Calculated properties

1. Y₂IrSi₂ (No. 12): r²SCAN shear modulus 77.7 GPa, Young's modulus 191 GPa, Poisson ratio 0.23, density 7.23 g/cm³, hydrostatic bulk modulus 115 GPa, universal anisotropy index 0.18